First-principles data

We ran HSE06 hybrid DFT on interstitial H in amorphous Ga-Zn oxide (Ga:Zn = 2:1) (168-atom sample no. 7, Fermi level at the conduction band minimum, against ½H2) (remark: a learned potential made the glass; the activation energy is too high, to judge by measurements) and found that its combined formation (lowest) and long-range migration energy, E_f + E_b, in the +1 charge state is 0.69 eV.
We ran DD-PBE0 on amorphous indium gallium oxide (In:Ga = 1:5 in atomic ratio) with interstitial hydrogen (simulation cell of 180 atoms, sample ID 3, Fermi level at the conduction band bottom, energies vs. ½H2) (remark: a learned potential made the glass; the activation energy is too high, to judge by measurements) and found that its combined formation (lowest) and long-range migration energy, E_f + E_b, in the +1 charge state is 1.04 eV.